Relaxed structures from a DFT study of O on As's site at the Al core of the 90° Shockley partial in AlAs (F-43m)

They can include metastable forms and reference structures, such as a clean host or a free molecule. Learned potentials proposed many of the starting structures, and made any amorphous part.

The defect in the dipole's cell (Al288As287O, charge -1), relaxed in r2SCAN:
576
Lattice="19.6482 -19.728 0.0167 22.0094 19.728 -0.0284 0 0 16.0645" pbc="T T T"
As 20.438 -16.855 0.024
Al 22.733 -16.028 0.025
As 22.633 -13.571 0.016
As 15.697 -13.529 0.025
Al 18.019 -12.72 0.021
Al 24.923 -12.727 0.014
As 17.984 -10.256 0.02
As 24.886 -10.285 0.007
As 10.992 -10.237 0.039
Al 13.315 -9.372 0.037
Al 20.307 -9.445 0.013
As 20.339 -6.983 0.013
As 13.34 -6.874 0.043
Al 29.495 -6.311 0.007
Al 22.661 -6.163 0.006
Al 8.607 -6.125 0.032
Al 15.71 -6.131 0.023
As 8.522 -3.67 0.036
As 15.848 -3.675 0.013
As 22.784 -3.701 0.003
As 36.234 -3.725 0.028
Al 3.818 -2.868 0.027
Al 18.207 -2.856 0.018
Al 1.102 0.415 0.021
Al 20.854 0.425 0.03
As 21.189 2.876 0.01
As 35.503 2.892 0.012
Al 23.538 3.699 0.009
Al 37.818 3.73 -0.003
Al 16.748 3.806 0
As 30.681 6.091 0.041
As 16.774 6.237 0.003
As 23.643 6.164 0.007
Al 19.07 7.031 0
Al 25.983 6.968 0.015
Al 33.004 6.991 0.018
As 12.159 9.424 -0.008
As 26.007 9.439 0.009
As 19.07 9.48 0.006
Al 14.459 10.232 0.013
Al 21.374 10.297 0.002
Al 28.335 10.268 0.02
As 14.421 12.673 0.037
As 28.301 12.739 0.008
As 21.322 12.755 0.001
Al 16.693 13.545 0.01
Al 23.632 13.57 0
As 23.514 16.029 -0.008
Al 18.855 16.86 -0.005
Al 31.73 -2.993 0.137
As 3.443 -0.419 0.068
As 18.491 -0.405 0.062
Al 14.055 0.667 0.051
Al 30.72 3.584 0.078
Al 11.599 1.122 0.212
As 31.364 -0.588 0.386
As 28.913 -0.591 1.926
As 10.998 2.833 1.908
As 16.985 -16.829 2.036
Al 19.294 -16.012 2.035
As 19.182 -13.552 2.029
As 26.082 -13.555 2.006
Al 14.523 -12.7 2.038
Al 21.49 -12.737 2.024
As 21.452 -10.279 2.02
As 28.346 -10.295 2.005
As 14.495 -10.221 2.033
Al 23.759 -9.461 2.018
Al 30.657 -9.512 2.016
Al 16.831 -9.418 2.032
As 30.635 -7.084 2.022
As 16.864 -6.951 2.035
As 23.777 -7.009 2.014
As 9.842 -6.866 2.049
Al 26.089 -6.215 2.009
Al 19.204 -6.147 2.024
Al 12.159 -5.951 2.035
As 26.164 -3.765 2.002
As 5.047 -3.67 2.045
As 19.333 -3.686 2.029
As 12.223 -3.385 1.979
Al 28.479 -3.001 1.999
Al 21.68 -2.857 2.014
Al 35.094 -2.894 2.042
Al 14.679 -2.797 1.979
As 22.027 -0.409 2.004
As 34.854 -0.432 2.008
Al 24.416 0.403 1.961
Al 39.335 0.442 1.993
As 4.242 2.869 2.011
As 17.738 2.871 2.023
As 24.721 2.862 1.995
Al 27.114 3.633 2.004
Al 6.516 3.723 1.99
Al 20.06 3.703 2.02
Al 34.302 3.707 2.035
Al 13.248 3.77 1.981
As 27.166 6.122 2.009
As 13.304 6.206 2.005
As 20.173 6.166 2.011
As 34.213 6.181 2.019
Al 29.515 6.941 2.049
Al 8.725 6.997 1.977
Al 15.607 6.996 2.015
Al 22.492 6.995 2.012
As 15.607 9.44 2.023
As 29.529 9.445 2.027
As 22.523 9.461 2.011
Al 17.901 10.274 2.013
Al 24.845 10.285 2.014
As 17.854 12.728 2.013
As 24.814 12.753 2.012
Al 20.146 13.562 2.008
Al 27.137 13.593 2.02
As 20.027 16.021 1.998
Al 22.318 16.851 1.997
As 22.007 19.309 1.995
Al 9.834 -9.377 2.053
Al 32.921 -6.256 2.063
As 32.868 -3.825 2.113
Al 7.379 -2.794 2.088
As 7.019 -0.352 2.132
As 14.943 -0.368 2.106
Al 4.634 0.422 2.056
Al 17.335 0.431 2.069
As 31.996 2.802 2.081
Al 32.519 0.36 2.251
As 20.454 -16.849 4.042
Al 22.752 -16.023 4.037
As 22.642 -13.567 4.03
As 15.704 -13.532 4.043
Al 18.024 -12.722 4.039
Al 24.941 -12.747 4.021
As 17.991 -10.26 4.033
As 24.898 -10.296 4.021
Al 27.202 -9.492 4.016
Al 13.314 -9.375 4.03
Al 20.312 -9.445 4.029
As 27.198 -7.055 4.02
As 20.348 -6.986 4.026
As 13.336 -6.873 4.017
Al 29.503 -6.277 4.03
Al 22.668 -6.159 4.022
Al 15.699 -6.098 4.036
As 29.509 -3.863 4.03
As 22.797 -3.702 4.016
As 36.263 -3.733 4.033
As 15.784 -3.629 4.039
Al 3.796 -2.879 4.04
Al 18.17 -2.85 4.026
Al 25.127 -2.878 4.019
As 3.456 -0.425 4.023
As 25.517 -0.436 3.971
As 38.272 -0.404 4.016
Al 27.93 0.328 4.021
Al 1.131 0.423 4.018
Al 20.863 0.424 4.003
Al 35.948 0.443 3.991
As 14.238 2.753 3.981
As 28.29 2.797 4.012
As 7.627 2.923 4.002
As 21.207 2.875 4.012
As 35.512 2.891 4.041
Al 16.556 3.645 4.014
Al 9.9 3.729 3.961
Al 23.556 3.699 3.999
Al 37.825 3.73 4.024
As 16.698 6.117 4.018
As 9.889 6.176 3.96
As 23.66 6.171 4.009
Al 12.172 7.01 4.005
Al 19.008 6.965 4.015
Al 26 6.99 4.006
Al 33.003 6.973 4.029
As 12.156 9.443 4.013
As 19.041 9.428 4.015
As 26.039 9.475 4.014
Al 14.459 10.243 4.03
Al 21.349 10.268 4.017
Al 28.373 10.333 4.024
As 14.427 12.682 4.049
As 21.307 12.731 4.015
As 28.39 12.838 4.02
Al 16.704 13.541 4.023
Al 23.617 13.556 4.015
As 23.498 16.016 4.009
Al 18.878 16.86 4.011
As 10.996 -10.254 4.05
Al 8.716 -5.931 4.057
As 8.812 -3.376 4.067
Al 31.757 -2.968 4.12
Al 11.369 -2.361 4.086
As 18.487 -0.401 4.05
Al 13.658 0.253 4.141
Al 30.72 3.526 4.082
As 30.688 6.052 4.051
Al 8.199 0.512 4.165
O 11.95 -0.556 4.336
As 31.531 -0.559 4.26
Al 10.607 0.379 5.256
As 11.027 2.788 5.907
As 19.183 -13.555 6.048
As 26.087 -13.554 6.03
Al 14.51 -12.715 6.045
Al 21.493 -12.738 6.04
As 21.454 -10.279 6.038
As 28.354 -10.306 6.016
As 14.488 -10.237 6.032
Al 23.762 -9.455 6.026
Al 30.655 -9.499 6.036
Al 16.824 -9.432 6.036
As 30.642 -7.066 6.041
As 16.862 -6.967 6.028
As 23.783 -7.003 6.03
Al 19.199 -6.156 6.029
Al 26.096 -6.2 6.028
Al 12.177 -6.031 6.03
As 26.184 -3.755 6.032
As 5.026 -3.692 6.038
As 19.327 -3.697 6.019
Al 21.668 -2.865 6.013
Al 28.478 -2.897 6.017
Al 35.122 -2.909 6.038
Al 7.344 -2.796 6.027
As 29.001 -0.533 5.999
As 6.835 -0.383 6.029
As 22 -0.416 5.99
As 34.89 -0.447 5.976
Al 4.532 0.421 6.04
Al 17.31 0.43 6.047
Al 24.351 0.414 5.959
Al 39.373 0.438 6.024
As 4.243 2.877 6.027
As 17.723 2.867 6.016
As 24.701 2.869 6.002
Al 6.526 3.724 6.02
Al 13.269 3.723 5.984
Al 20.052 3.697 6.008
Al 27.079 3.671 5.988
As 27.149 6.148 6.013
As 13.296 6.169 6.001
As 20.169 6.16 6.019
As 34.2 6.157 6.037
Al 29.5 6.949 6.03
Al 8.739 6.976 5.979
Al 15.595 6.981 6.023
Al 22.491 6.987 6.013
As 15.603 9.429 6.033
As 29.521 9.447 6.029
As 22.519 9.452 6.021
Al 17.902 10.256 6.023
Al 24.842 10.274 6.019
As 17.861 12.708 6.021
As 24.806 12.741 6.02
Al 20.151 13.557 6.026
Al 27.127 13.577 6.019
As 20.037 16.017 6.021
Al 22.328 16.853 6.023
As 22.058 19.316 6.018
As 16.986 -16.835 6.065
Al 19.298 -16.016 6.055
Al 9.828 -9.392 6.051
As 9.84 -6.888 6.053
Al 32.932 -6.252 6.078
As 32.89 -3.818 6.113
As 12.265 -3.525 6.068
Al 14.677 -2.805 6.106
As 31.961 2.775 6.136
Al 34.282 3.678 6.058
As 14.903 -0.355 6.16
Al 32.553 0.346 6.257
As 10.257 -0.426 7.642
Al 27.759 0.378 7.864
Al 9.917 3.69 7.937
As 22.647 -13.563 8.046
Al 24.939 -12.714 8.024
As 17.976 -10.265 8.049
As 24.905 -10.267 8.032
Al 27.22 -9.483 8.027
Al 13.314 -9.418 8.042
Al 20.299 -9.449 8.043
As 20.33 -6.988 8.042
As 27.226 -7.031 8.033
As 13.355 -6.935 8.018
Al 15.712 -6.154 8.044
Al 22.651 -6.164 8.034
Al 29.531 -6.224 8.043
As 29.574 -3.776 8.031
As 36.264 -3.78 8.033
As 22.763 -3.705 8.03
Al 18.211 -2.865 8.036
Al 25.085 -2.873 8.012
Al 10.839 -2.794 7.99
As 18.539 -0.419 7.994
As 25.4 -0.423 7.988
As 38.269 -0.425 8.029
Al 7.965 0.4 8.029
Al 20.874 0.424 7.989
Al 35.952 0.4 7.966
As 28.21 2.828 8.007
As 7.645 2.864 8.016
As 21.194 2.875 8.016
As 14.408 3.008 8.017
Al 23.54 3.698 8.008
Al 37.8 3.717 8.046
Al 16.69 3.768 8.034
As 9.882 6.143 7.969
As 30.651 6.087 8.049
As 16.758 6.209 8.034
As 23.642 6.163 8.023
Al 12.169 6.975 8.008
Al 19.057 7.014 8.032
Al 25.98 6.971 8.025
Al 32.981 6.962 8.038
As 12.158 9.41 8.012
As 26.003 9.441 8.032
As 19.064 9.468 8.037
Al 14.455 10.229 8.044
Al 21.37 10.286 8.033
Al 28.332 10.264 8.038
As 21.32 12.746 8.036
As 28.3 12.735 8.033
Al 16.708 13.503 8.031
Al 23.631 13.565 8.033
As 23.517 16.026 8.032
Al 18.872 16.838 8.033
As 20.458 -16.852 8.062
Al 22.753 -16.023 8.052
As 15.682 -13.545 8.059
Al 18.008 -12.729 8.054
As 10.984 -10.265 8.062
Al 8.606 -6.126 8.067
As 8.518 -3.671 8.062
As 15.861 -3.7 8.053
Al 3.822 -2.87 8.057
As 3.484 -0.416 8.085
Al 1.14 0.419 8.074
As 35.484 2.843 8.065
Al 30.617 3.584 8.075
As 14.42 12.672 8.072
Al 31.881 -3.025 8.19
Al 13.979 0.61 8.283
As 32.408 -0.617 8.636
Al 11.668 0.578 9.377
As 34.683 -0.597 9.819
As 12.259 -3.592 9.928
As 28.724 -0.474 9.92
As 26.079 -13.532 10.023
As 21.449 -10.277 10.05
As 28.352 -10.329 10.027
Al 23.758 -9.455 10.041
Al 30.656 -9.538 10.033
As 30.637 -7.113 10.033
As 23.778 -7 10.041
Al 26.092 -6.195 10.031
Al 12.185 -6.073 10.008
As 26.167 -3.736 10.022
Al 35.114 -3.02 10.047
Al 21.651 -2.865 10.038
Al 28.477 -2.937 10.018
Al 14.7 -2.822 10.032
As 21.949 -0.412 10.021
Al 24.286 0.429 9.988
As 4.245 2.866 10.041
As 10.987 2.894 9.974
As 17.778 2.875 10.036
As 24.68 2.874 10.026
Al 20.087 3.71 10.039
Al 27.057 3.669 10.024
Al 6.501 3.758 9.992
Al 13.246 3.79 10.004
As 27.14 6.143 10.041
As 34.141 6.081 10.044
As 13.307 6.222 10.033
As 20.186 6.171 10.04
Al 8.744 6.954 9.988
Al 15.612 7 10.042
Al 22.503 6.994 10.039
As 22.525 9.459 10.043
Al 17.906 10.271 10.049
Al 24.846 10.277 10.044
As 24.809 12.745 10.045
Al 20.147 13.557 10.046
Al 27.131 13.578 10.047
As 20.024 16.015 10.048
Al 22.315 16.85 10.038
As 21.987 19.307 10.033
As 16.984 -16.836 10.072
Al 19.295 -16.014 10.065
As 19.176 -13.555 10.059
Al 14.468 -12.76 10.065
Al 21.488 -12.736 10.05
As 14.465 -10.271 10.059
Al 16.806 -9.454 10.061
Al 9.824 -9.407 10.076
As 16.847 -6.985 10.064
As 9.836 -6.91 10.071
Al 32.923 -6.309 10.125
Al 19.184 -6.163 10.052
As 5.032 -3.682 10.077
As 19.315 -3.7 10.056
Al 7.356 -2.809 10.101
As 15.279 -0.428 10.08
Al 4.647 0.419 10.078
Al 17.551 0.416 10.057
Al 39.301 0.432 10.055
As 31.742 2.764 10.137
Al 34.178 3.573 10.054
Al 29.489 6.944 10.062
As 15.61 9.442 10.053
As 29.515 9.437 10.051
As 17.853 12.725 10.056
As 32.867 -3.882 10.228
As 7.024 -0.359 10.153
Al 30.983 0.389 10.348
As 11.823 -0.417 11.683
Al 27.65 0.382 11.914
Al 24.931 -12.746 12.044
As 24.885 -10.3 12.047
Al 27.194 -9.519 12.031
As 27.176 -7.082 12.036
Al 29.49 -6.359 12.036
Al 22.647 -6.169 12.049
As 29.461 -3.947 12.005
As 22.759 -3.709 12.045
Al 25.078 -2.889 12.026
Al 11.195 -2.778 11.991
As 3.432 -0.428 12.034
As 25.332 -0.429 12.018
As 38.064 -0.414 12.004
Al 1.111 0.418 12.045
Al 14.109 0.403 12.041
Al 35.642 0.398 12.008
As 14.339 2.87 11.999
As 21.22 2.88 12.048
As 35.444 2.857 12.048
As 7.559 3.02 12.04
Al 9.873 3.721 12.01
Al 16.643 3.699 12.037
Al 23.555 3.709 12.046
Al 37.785 3.702 12.038
As 9.886 6.17 12.011
As 16.733 6.156 12.046
As 23.659 6.175 12.049
Al 12.17 7.006 12.034
Al 19.038 6.987 12.049
As 12.155 9.434 12.039
As 23.493 16.013 12.046
Al 18.844 16.862 12.044
As 20.451 -16.852 12.068
Al 22.746 -16.024 12.062
As 15.669 -13.555 12.074
As 22.634 -13.57 12.057
Al 18 -12.741 12.067
As 10.986 -10.275 12.078
As 17.972 -10.276 12.067
Al 20.296 -9.456 12.059
Al 13.309 -9.402 12.066
As 20.327 -6.994 12.059
As 13.331 -6.91 12.052
Al 15.692 -6.131 12.07
Al 8.68 -6.015 12.081
As 15.801 -3.665 12.074
As 36.234 -3.736 12.101
As 8.712 -3.493 12.087
Al 3.787 -2.881 12.072
Al 18.183 -2.853 12.063
As 18.579 -0.412 12.103
Al 20.906 0.427 12.071
As 28.197 2.814 12.057
Al 30.606 3.613 12.136
As 30.643 6.102 12.097
Al 25.995 6.986 12.055
Al 32.984 6.956 12.057
As 19.052 9.446 12.055
As 26.028 9.464 12.053
Al 14.462 10.221 12.069
Al 21.359 10.273 12.052
Al 28.36 10.303 12.059
As 14.429 12.654 12.106
As 21.309 12.734 12.053
As 28.361 12.796 12.052
Al 16.697 13.533 12.07
Al 23.617 13.553 12.05
Al 31.672 -3.051 12.217
Al 7.978 0.618 12.234
As 31.11 -0.637 12.635
Al 10.295 0.541 13.284
As 28.841 -0.666 13.764
As 28.342 -10.302 14.044
Al 26.073 -6.239 14.049
As 26.121 -3.788 14.038
Al 28.436 -3.088 14.011
Al 39.27 0.425 14.012
Al 13.313 3.748 14.022
As 13.304 6.189 14.034
Al 8.72 6.989 14.005
Al 22.314 16.859 14.049
As 21.989 19.319 14.023
As 16.97 -16.84 14.071
Al 19.286 -16.023 14.074
As 19.172 -13.562 14.075
As 26.064 -13.527 14.071
Al 14.506 -12.703 14.087
Al 21.483 -12.747 14.069
As 21.442 -10.288 14.067
As 14.48 -10.221 14.085
Al 23.75 -9.472 14.058
Al 30.654 -9.524 14.064
Al 9.827 -9.402 14.085
Al 16.821 -9.432 14.076
As 30.629 -7.098 14.064
As 16.856 -6.968 14.074
As 23.76 -7.02 14.057
As 9.839 -6.906 14.086
Al 32.913 -6.272 14.119
Al 19.194 -6.154 14.071
Al 12.185 -6.057 14.08
As 5.01 -3.707 14.072
As 19.325 -3.693 14.068
As 12.257 -3.568 14.09
Al 21.666 -2.863 14.063
Al 35.059 -2.899 14.101
Al 7.319 -2.81 14.075
Al 14.675 -2.811 14.098
As 6.714 -0.41 14.08
As 15.074 -0.373 14.138
As 21.986 -0.412 14.092
As 34.677 -0.442 14.095
Al 4.447 0.412 14.078
Al 17.426 0.429 14.093
Al 24.327 0.426 14.068
As 31.941 2.838 14.128
As 4.211 2.872 14.064
As 11.03 2.857 14.062
As 17.766 2.879 14.05
As 24.688 2.875 14.065
Al 20.082 3.706 14.051
Al 27.066 3.666 14.075
Al 34.272 3.698 14.083
Al 6.472 3.762 14.067
As 27.146 6.142 14.07
As 20.183 6.169 14.056
As 34.195 6.172 14.067
Al 15.61 6.988 14.054
Al 22.5 6.991 14.057
Al 29.492 6.958 14.103
As 15.612 9.43 14.072
As 29.516 9.448 14.075
As 22.523 9.455 14.059
Al 17.905 10.271 14.062
Al 24.844 10.27 14.061
As 17.856 12.726 14.072
As 24.802 12.735 14.056
Al 20.146 13.568 14.058
Al 27.121 13.562 14.054
As 20.021 16.03 14.051
As 32.842 -3.832 14.185
Al 32.339 0.409 14.434
As 10.063 -0.518 15.543
As 29.494 -3.896 16.048
Al 10.848 -2.796 16.003
As 25.561 -0.433 15.992
As 38.218 -0.406 16.049
Al 27.997 0.339 15.961
Al 7.858 0.419 16.05
Al 35.884 0.437 16.045
As 28.304 2.804 16.045
As 7.63 2.888 16.037
Al 9.869 3.805 16.033
As 9.867 6.227 16.019
Al 12.179 6.99 16.049
Al 27.196 -9.505 16.059
As 27.186 -7.068 16.061
Al 25.115 -2.875 16.057
As 14.474 3.066 16.053
